Within r2SCAN+rVV10, MgHgSe₂ (space group C2/m) is found to have an energy of formation of -0.79 eV per atom.
Within r2SCAN, BaPt₂In₂ (space group C2/c) is found to have an energy of formation of -0.78 eV per atom.